Computed values

| Crystal | Symmetry | Theory | Result |
|---|---|---|---|
| V6AuGa | C2/m | r²SCAN | plasma frequency 2.87 eV; rms Fermi velocity 2.42 ×10⁵ m/s; resistivity times mean free path 15.8 ×10⁻¹⁶ Ω m²; lowest plasma frequency 2.41 eV; highest plasma frequency 3.36 eV; resistivity times mean free path along best axis 11.8 ×10⁻¹⁶ Ω m² |
| KTl2PuF6 | No. 12 | r²SCAN | energy above hull 72 meV/atom; cohesive energy 4.32 eV/atom; density 6.52 g/cm³; formation energy with spin-orbit coupling -2.912 eV/atom |
| K6PtF12 | No. 148 | r²SCAN | plasma frequency 0.26 eV; rms Fermi velocity 0.24 ×10⁵ m/s; resistivity times mean free path 194 ×10⁻¹⁶ Ω m²; lowest plasma frequency 0.23 eV; highest plasma frequency 0.27 eV; resistivity times mean free path along best axis 187 ×10⁻¹⁶ Ω m² |
| Ag2ZnGa8 | No. 12 | r²SCAN | colour CIELAB (L*) 89; colour CIELAB (a*) 1; colour CIELAB (b*) -2; colour CIELAB (C*) 2 |
| AgCu2AsS4 | No. 121 | HSE06 | calculated least direct gap 1.21 eV; calculated band gap with spin-orbit coupling 1.20 eV |
| CsAs2Se4 | No. 2 | r2SCAN+rVV10 shifted to the HSE06 gap | refractive index at 589 nm (at 24° from b) 2.87; refractive index at 589 nm (at 28° from c) 4.30; refractive index at 589 nm (at 19° from a) 4.41 |
| ScAsSe | Pnma | r²SCAN | electrons per atom (filled shells, Sc 3d) 1.8; electrons per atom (filled shells, As 4s) 1.7; band centre from the valence band top (filled shells, As 4s) -11.05 eV; electrons per atom (filled shells, As 4p) 3.5; band centre from the valence band top (filled shells, As 4p) -3.67 eV; electrons per atom (filled shells, Se 4p) 4.7 |
| C32H28N2S4 | No. 2 | r2SCAN+rVV10 shifted to the HSE06 gap | refractive index at 589 nm (at 39° from c) 1.77; refractive index at 589 nm (at 43° from a) 1.87; refractive index at 589 nm (at 45° from b) 2.09 |
| Ca2YAu2 | No. 127 | r²SCAN | shear modulus 22.4 GPa; Young's modulus 59.2 GPa; Poisson ratio 0.32; density 7.07 g/cm³; hydrostatic bulk modulus 54.3 GPa; universal anisotropy index 0.40 |
| MgZr3Ti2 | No. 123 | r²SCAN | permittivity at 633 nm (ε1) -5.1; permittivity at 633 nm (ε2) 25 |
| ScPd3Si2 | No. 12 | r²SCAN | states at the Fermi level per eV per atom of its element (Sc 3d) 0.87; states at the Fermi level per eV per atom of its element (Pd 4d) 0.30; states at the Fermi level per eV per atom of its element (Si 3p) 0.49 |
| TiFeIrSn | No. 216 | r²SCAN | plasma frequency 2.98 eV; rms Fermi velocity 3.99 ×10⁵ m/s; resistivity times mean free path 22.4 ×10⁻¹⁶ Ω m² |